crystal, system, functional, remark, core-hole screening contribution to the O 1s BE shift relative to the substrate signal [eV]
hydroxylated (0001) slab of wurtzite ZnO (bridging OH: 5.6 nm⁻²), "surface O atom (bonded to H and 2 Zn; accepting an H bond from O; 0.2 Å above the adsorbate-free surface's top heavy atom) beside the adsorbed product of the step O-ZnEt* + H2O2 → O-Zn(OEt)* + H2O (earlier: ZnEt2 binds at O-H and loses Et as C2H6), at a coverage of 0.92/nm²", r2SCAN ΔSCF on r2SCAN+rVV10 geometries, "its lab check passed, but had no case like this; the slab has an unscreened polarization field; the product may have lower forms", 1.06